InGa2P3 [Cmc21], +1.2% biaxial strain in the (100) plane by DFT-PBEsol -> calculated direct gap Eg,dir 0.993 eV